Hf3SnO8 in I-42m, No. 121 / mBEEF / volume 11 Å³/atom